Sb2SiTe4 (space group R3m) / HSE06 hybrid DFT / theoretical minimum vertical gap between the valence and conduction bands: 0.33 eV / theoretical band-gap energy (incl. SOC): 0.00 eV
ZnGeAsP (space group I212121) / r2SCAN meta-GGA / enthalpy of formation: -0.25 eV atom⁻¹
Ba5Ga4Se10 (space group Fmm2), (110) surface / r2SCAN meta-GGA / ionisation energy: 5.61 eV
InSi3Bi (space group P21/m) / r2SCAN+rVV10 / magnetic moment: 0.00 μB per atom
PdSb2O6 (space group P-31m) / r2SCAN meta-GGA / density: 6.69 g/cm^3 / energy above the convex hull of competing phases: 15 meV atom⁻¹ / atomisation energy per atom: 4.13 eV atom⁻¹
alpha-PbMgNa2 / optB86b-vdW / magnetic moment: 0.00 μB per atom
AuBiO2 (space group P21/m) / HSE06 hybrid DFT (remark: with spin-orbit coupling) / energy above the convex hull of competing phases: 43 meV atom⁻¹
Rh8CuK7Rb16Cl48 (space group Cm) / HSEsol / volume per atom: 31.7 Å³ per atom